trigonal KO6RuTe(11-20) surface in P312 (d_slab = 5.2 Å) was studied in hybrid DFT (HSE06) (remark: not the ground state), where its conduction band minimum below the vacuum level equals 3.5 eV.